Simulation summary

N$_3$TaW$_2$ in No. 8 by TASK → density of states within about 0.2 eV of the Fermi level 0.403 states/eV per atom
LiVPd2 in P4/mmm by r2SCAN → density of states within about 0.2 eV of the Fermi level 0.792 states/eV per atom, mean Fermi velocity 3.776 10⁵ m/s, Drude plasma energy (mean over directions) 5.323 eV, Drude plasma energy (in the basal plane) 5.373 eV, Drude plasma energy (along c) 5.221 eV, resistivity times mean free path, ρλ (mean over directions) 7.774 10⁻¹⁶ Ω m²